First-principles data

Calculations on the recoil ejection of HfF from the surface of rearranged form of bare monoclinic HfO2(001), then modified (O replaced by 2 F: 5.7 per nm²) (kick along the outward normal to the group HfF as a whole, which has 3 Hf-O and 3 Hf-F bonds to the surface and whose Hf lies 1.69 Å below the highest atom, 1.06 nm² cell at 0 K) with HSE06 on r²SCAN geometries (remark: not checked against measurements) yield a frozen-fragment dissociation energy for loss of neutral HfF of 21.08 eV.